Superconducting temperature: theory against experiment

fcc Pb: calculated: r2SCAN, by Allen and Dynes formula 6.9 K; PBEsol + spin-orbit coupling, by McMillan's formula 6.1 K; PBEsol + spin-orbit coupling, by Allen and Dynes formula 6.7 K; r2SCAN 6.7 K; r2SCAN, by McMillan's formula 6.2 K | expt.: 7.193 K (natural isotopic composition)
tetragonal Zr2Cu: calculated: r2SCAN, by Allen and Dynes formula 0.74 K; r2SCAN 0.59 K; r2SCAN, by McMillan's formula 0.72 K | expt.: 1 K
L12 NaPb3: calculated: anisotropic Eliashberg theory in PBEsol 4.4 K; isotropic Eliashberg theory in PBEsol 4.3 K | expt.: 5.62 K (cubic, compound has a homogeneity range)
SrPt3P (P4/nmm): calculated: r2SCAN, by Allen and Dynes formula 13 K; PBEsol + spin-orbit coupling, by Allen and Dynes formula 7.7 K; r2SCAN 11 K; r2SCAN, by McMillan's formula 7.9 K; PBEsol + spin-orbit coupling 7 K | expt.: 8.5 K (single crystal, electrical resistivity); 8.4 K (antiperovskite-based tetragonal)